We ran r²SCAN+rVV10 on CsGaZrBr6 (P-31c) and found that its shortest Zr–Br distance is 2.64 angstrom, its shortest Ga–Br distance is 3.01 angstrom and its shortest Cs–Br distance is 3.55 angstrom. When CrRuRh6 (P4/mmm) is calculated with DFT (r2SCAN), the NN Rh–Rh separation is 2.66 angstrom, the shortest Ru–Rh distance is 2.67 angstrom and the shortest Cr–Rh distance is 2.68 angstrom. We ran DFT (r2SCAN) on SrCo4Al8 (I4/mmm) and found that its NN Co–Co separation is 2.49 angstrom, its shortest Co–Al distance is 2.53 angstrom and its shortest Sr–Al distance is 3.04 angstrom. We ran DFT (r2SCAN) on ErTm5N6 (C2/m) and found that its shortest Tm–N distance is 2.39 angstrom and its shortest Er–N distance is 2.40 angstrom. When quadruple perovskite PrCu3Mn4O12 is calculated with r²SCAN+U, the shortest Mn–O distance is 1.93 angstrom, the shortest Cu–O distance is 1.97 angstrom and the shortest Pr–O distance is 2.57 angstrom. When BaLaPd2As2 (P-3m1) is calculated with DFT (r2SCAN), the shortest Pd–As distance is 2.53 angstrom, the shortest La–As distance is 3.23 angstrom and the shortest Ba–Pd distance is 3.46 angstrom. We ran DFT (r2SCAN) on ScMg2Zr (P4/mmm) and found that its shortest Mg–Zr distance is 3.08 angstrom and its shortest Sc–Mg distance is 3.09 angstrom. We ran r²SCAN+U on W2O2(PO4)(P2O7) (P21/c) and found that its shortest P–O distance is 1.48 angstrom and its shortest W–O distance is 1.68 angstrom. We ran DFT (r2SCAN) on ScPd8Ag2 (C2/m) and found that its NN Pd–Pd separation is 2.76 angstrom, its shortest Sc–Pd distance is 2.77 angstrom and its shortest Pd–Ag distance is 2.80 angstrom. When Y6MgFe2 (Immm) is calculated with DFT (r2SCAN), the NN Fe–Fe separation is 2.23 angstrom, the shortest Y–Fe distance is 2.88 angstrom and the shortest Y–Mg distance is 3.13 angstrom. When Ce2BiSbSe2 (P-4m2) is calculated with r²SCAN+rVV10, the shortest Ce–Se distance is 3.00 angstrom and the shortest Bi–Sb distance is 3.03 angstrom. We ran DFT (r2SCAN) on In2WO6 (P2/c) and found that its shortest W–O distance is 1.80 angstrom and its shortest In–O distance is 2.09 angstrom. When Cs2AgAmBr6 (Fm-3m) is calculated with r²SCAN+rVV10, the shortest Ag–Br distance is 2.80 angstrom, the shortest Am–Br distance is 2.84 angstrom and the shortest Cs–Br distance is 3.98 angstrom. We ran DFT (r2SCAN) on ZrPdAl2 (P4/mmm) and found that its shortest Pd–Al distance is 2.63 angstrom and its shortest Zr–Al distance is 2.98 angstrom. We ran r²SCAN+rVV10 on LiPbSeI (R3m) and found that its shortest Li–Se distance is 2.88 angstrom, its shortest Pb–Se distance is 2.92 angstrom and its shortest Li–I distance is 2.98 angstrom. When Mg3VAu12 (P4/mmm) is calculated with DFT (r2SCAN), the NN Au–Au separation is 2.88 angstrom, the shortest V–Au distance is 2.88 angstrom and the shortest Mg–Au distance is 2.90 angstrom. When Sc2AsP (P63/mmc) is calculated with DFT (r2SCAN), the shortest Sc–P distance is 2.66 angstrom and the shortest Sc–As distance is 2.76 angstrom. When Ca2LaInO (P4/mmm) is calculated with DFT (r2SCAN), the shortest Ca–O distance is 2.44 angstrom, the shortest La–O distance is 2.54 angstrom and the shortest La–In distance is 3.46 angstrom. When RuIrTe4 (P2/m) is calculated with DFT (r2SCAN), the shortest Ru–Te distance is 2.64 angstrom and the shortest Ir–Te distance is 2.67 angstrom. We ran r²SCAN+rVV10 on Bi7IrBr12 (R-3m) and found that its shortest Bi–Ir distance is 2.69 angstrom and its shortest Bi–Br distance is 2.88 angstrom. When BaSrNi3 (P3m1) is calculated with r²SCAN+rVV10, the NN Ni–Ni separation is 2.38 angstrom, the shortest Sr–Ni distance is 2.73 angstrom and the shortest Ba–Ni distance is 2.77 angstrom. We ran DFT (r2SCAN) on La2Ce3AcN6 (C2/m) and found that its shortest Ce–N distance is 2.46 angstrom, its shortest La–N distance is 2.63 angstrom and its shortest Ac–N distance is 2.72 angstrom. We ran DFT (r2SCAN) on Sc3CoIr2 (P-3m1) and found that its shortest Sc–Co distance is 2.74 angstrom and its shortest Sc–Ir distance is 2.75 angstrom. We ran r²SCAN+U+rVV10 on KTlFeBr5 (C2/c) and found that its shortest Fe–Br distance is 2.33 angstrom, its shortest Tl–Br distance is 2.98 angstrom and its shortest K–Br distance is 3.20 angstrom. We ran DFT (r2SCAN) on Ba2PtInO6 (R-3m) and found that its shortest Pt–O distance is 1.96 angstrom, its shortest In–O distance is 2.08 angstrom and its shortest Ba–O distance is 2.90 angstrom. When K2MgSi3O8 (P1) is calculated with DFT (r2SCAN), the shortest Si–O distance is 1.57 angstrom, the shortest Mg–O distance is 1.93 angstrom and the shortest K–O distance is 2.63 angstrom. We ran DFT (r2SCAN) on W6Mo3Cr (P2_1/m) and found that its shortest W–Cr distance is 2.63 angstrom, its shortest W–Mo distance is 2.68 angstrom and its NN W–W separation is 2.69 angstrom. We ran DFT (r2SCAN) on Y3GaOS (P2_1/m) and found that its shortest Y–O distance is 2.21 angstrom, its shortest Y–S distance is 2.78 angstrom and its shortest Y–Ga distance is 2.89 angstrom. When TlCuF5 (C2/c) is calculated with DFT (r2SCAN), the shortest Cu–F distance is 1.90 angstrom and the shortest Tl–F distance is 2.03 angstrom. When Sr2(HF2)(PF6)F2 (P-1) is calculated with DFT (r2SCAN), the shortest H–F distance is 1.14 angstrom, the shortest P–F distance is 1.61 angstrom and the shortest Sr–F distance is 2.39 angstrom. When NaAg(NO3)2 (C2/c) is calculated with DFT (r2SCAN), the shortest N–O distance is 1.25 angstrom, the shortest Na–O distance is 2.35 angstrom and the shortest Ag–O distance is 2.41 angstrom. We ran DFT (r2SCAN) on Cs2NaCuF6 (Fm-3m) and found that its shortest Cu–F distance is 1.92 angstrom, its shortest Na–F distance is 2.41 angstrom and its shortest Cs–F distance is 3.07 angstrom.